Calculated properties

Formula & Symmetry & Method & Interband ε2 (3 eV) & Interband ε2 (5 eV) \\
\hline
hexagonal Eu1 Ga1 Sn1 & #194 & DFT (r2SCAN) & 18 & 6.8 \\